α-cristobalite SiO2(101) with 4.9 single silanols per nm², reaction Ge-O-H* + AlMe3 → Ge-O-AlMe2* + CH4 (next cycle's ligand exchange; following O-H* + GeCl4 → O-GeCl3* + HCl and then O-GeCl3* + H2O → O-GeCl2(OH)* + HCl and then O-GeCl2(OH)* + H2O → O-GeCl(OH)2* + HCl and then O-GeCl(OH)2* + H2O → O-Ge(OH)3* + HCl; the grafted Ge is bonded to one O of the surface), 1.63 nm² cell by transition-state theory on rev-vdW-DF2//r²SCAN+rVV10 (remark: r2SCAN+rVV10 missed its lab check on barriers) => common logarithm of the reaction rate in s⁻¹ per open site under 1 Torr of reactant gas at 400 °C 4.5, log10 of the rate constant (s⁻¹) for reaction from the adsorbed state at 100 °C 7.6, log10 of the rate constant (s⁻¹) for reaction from the adsorbed state at 200 °C 8.8, log10 of the rate constant (s⁻¹) for reaction from the adsorbed state at 300 °C 9.6, log10 of the rate constant (s⁻¹) for reaction from the adsorbed state at 400 °C 10.1
slab model of the tetragonal ZrO2 (112) surface (P42/nmc, free-standing, 8 cation layers), indexed in a 3.6 × 3.6 × 5.2 Å basis, double-sided NH3 adsorption, 3 per side per 37 Å² cell by PBEsol on r²SCAN+rVV10 geometries (remark: not checked against measurements; the bare film is only metastable; it may have no barrier to the lower form; only metastable) => ΔE_ads per NH3 vs. the bare slab (exothermic if negative) -0.976 eV
GaN, V_Ga-Sn_Ga associate, charge state 0, S = 1, approximately Cs symmetry by HSE06 hybrid DFT => combined contribution of all gallium atoms to the net spin magnetisation -0.02 electrons, combined contribution of all nitrogen atoms to the net spin magnetisation 2.02 electrons, combined contribution of all tin atoms to the net spin magnetisation 0.00 electrons
bare anatase TiO2(101), C atom (bonded to H, O and 2 C) of intact adsorbed iPrOH, coverage 0.86 per nm² by HSE06 ΔSCF on r²SCAN+rVV10 geometries (remark: not checked against measurements) => C 1s CLS vs. gaseous iPrOH (C bonded to H, O and 2 C) -0.08 eV
O adatom on the Mo(321) surface with an initial F areal density of 10.8 nm⁻², supercell area of 1.11 nm² by rev-vdW-DF2 (remark: this method missed its lab check on clean surfaces) => energy of formation from H2O(g) and H2(g) -1.22 eV, change in adsorption energy relative to the clean surface (positive = weaker binding) 0.60 eV
ligand redistribution MoF6(g) + Ga(CH3)3(g) → Mo(CH3)F5(g) + Ga(CH3)2F(g) by transition-state theory with Eckart tunneling on ωB97M-V//ωB97X-D3(BJ) (ωB97X-V for some structures) (remark: not checked against measurements) => log10 of the high-pressure-limit rate constant (cm³ molecule⁻¹ s⁻¹) at 100 °C -20.3, log10 of the high-pressure-limit rate constant (cm³ molecule⁻¹ s⁻¹) at 200 °C -19.1, log10 of the high-pressure-limit rate constant (cm³ molecule⁻¹ s⁻¹) at 300 °C -18.4, log10 of the high-pressure-limit rate constant (cm³ molecule⁻¹ s⁻¹) at 400 °C -17.8
AlN, V_Al-Mg_Al associate, charge -1, spin 3/2, about Cs symmetry, nucleus: Al with 4 N at 1.83 to 1.90 Å, 1.83 Å from the atom with the most spin, mean of 2 alike by HSE06 hybrid DFT => ²⁷Al C_Q -4.35 MHz, asymmetry parameter η 0.08, net spin within the atom's Voronoi cell 0.004 electrons, integrated s spin density inside the atomic PAW sphere -0.003 electrons, local p-channel spin population (PAW-sphere projection) -0.004 electrons, integrated d spin density inside the atomic PAW sphere 0.006 electrons
TiSi2 (Cmcm), vanadium diffusion by exchange with a vacancy, replacing titanium, paired with a titanium vacancy, with a < c < b by PBEsol on r²SCAN geometries (remark: not checked against measurements; an upper bound; activation energies built on it missed their lab check) => energy barrier for migration parallel to [001] 4.79 eV, upper bound on the migration barrier within the (010) plane 5.70 eV, upper bound on the migration barrier for three-dimensional diffusion 6.80 eV, highest saddle-point energy for solute jumps, relative to the most stable solute–vacancy pair 4.72 eV